Computed values

Calculations on TaNa₂SBr₅ (I4mm) with r2SCAN yield a ρ_calc of 3.825 g/cc, an average nearest-neighbor distance of 2.621 Å, an a-axis length of 7.198 Å, a c-axis lattice parameter of 11.04 Å and a mean distance d_avg of the 12 nearest atoms from the Na site of 3.726 Å.
Calculations on VTi₃C₂P₂ (P3m1) with r2SCAN yield a ρ_calc of 4.791 g/cc, an average nearest-neighbor distance of 2.222 Å, an a-axis length of 3.153 Å, a c-axis lattice parameter of 11.29 Å and a P-site bond distance averaged over the first neighbor shell of 2.705 Å.
Calculations on Ga₂InBN₄ (Pm) with r2SCAN yield a ρ_calc of 6.130 g/cc, an average nearest-neighbor distance of 1.779 Å, an a-axis length of 5.410 Å, a lattice parameter b of 3.132 Å, a c-axis lattice parameter of 5.490 Å and a conventional unit cell angle β of 110.8 °.
Calculations on indium silver arsenide (InAgAs₂) (P2/m) with r2SCAN yield a ρ_calc of 6.793 g/cc, an average nearest-neighbor distance of 2.602 Å, an a-axis length of 4.777 Å, a lattice parameter b of 3.943 Å, a c-axis lattice parameter of 5.017 Å and a conventional unit cell angle β of 105.5 °.
Calculations on Rh (P6₃/mmc) with r2SCAN yield a ρ_calc of 12.44 g/cc, an average nearest-neighbor distance of 2.687 Å, an a-axis length of 2.690 Å, a c-axis lattice parameter of 8.773 Å and a mean distance d_avg of the 12 nearest atoms from the Rh site of 2.689 Å. In the lab, Rh (fcc, Fm-3m) shows a density of 12.45 g/cm³.
Calculations on indium aluminum oxide (InAlO₃) (R3̄) with r2SCAN yield a ρ_calc of 5.987 g/cc, an average nearest-neighbor distance of 1.935 Å, an a-axis length of 5.098 Å, a c-axis lattice parameter of 14.03 Å and a mean distance d_avg of the 6 nearest atoms from the In site of 2.196 Å.
Calculations on HgCd₃SSeTe₂ (Cm) with r2SCAN yield a ρ_calc of 6.035 g/cc, an average nearest-neighbor distance of 2.653 Å, an a-axis length of 8.909 Å, a lattice parameter b of 8.920 Å, a c-axis lattice parameter of 6.261 Å and a conventional unit cell angle β of 90.27 °.
Calculations on aluminum gallium nitride (AlGaN₂) (P3m1) (4/4 superlattice) with r2SCAN yield a ρ_calc of 4.755 g/cc, an average nearest-neighbor distance of 1.910 Å, an a-axis length of 3.145 Å, a c-axis lattice parameter of 20.34 Å, an avg. distance from Al to its 4 NNs of 1.904 Å and an avg. distance from Ga to its 4 NNs of 1.936 Å.
Calculations on the Pt-Li-Zn compound PtLiZn (I4mm) with r2SCAN yield a ρ_calc of 11.12 g/cc, an average nearest-neighbor distance of 2.576 Å, an a-axis length of 3.077 Å, a c-axis lattice parameter of 8.436 Å and a mean distance d_avg of the 12 nearest atoms from the Li site of 2.706 Å.
With HSE06, we obtain for indium iron bromide (InFeBr₆) (P1̄) a ρ_calc of 4.790 g/cc, an average nearest-neighbor distance of 2.575 Å, an a-axis length of 6.616 Å, a lattice parameter b of 6.616 Å, a c-axis lattice parameter of 7.066 Å and a mean distance d_avg of the 2 nearest atoms from the Br site of 2.633 Å.
Calculations on BeMg3S4 (P-43m) with r2SCAN yield a ρ_calc of 2.138 g/cc, an average nearest-neighbor distance of 2.270 Å, an a-axis length of 5.465 Å and an avg. distance from Mg to its 4 NNs of 2.439 Å.
With HSE06, we obtain for cesium sodium telluride (CsNaTe) (P6̄m2) a ρ_calc of 3.613 g/cc, an average nearest-neighbor distance of 3.378 Å, an a-axis length of 5.242 Å, a c-axis lattice parameter of 5.476 Å and a mean distance d_avg of the 3 nearest atoms from the Te site of 3.026 Å.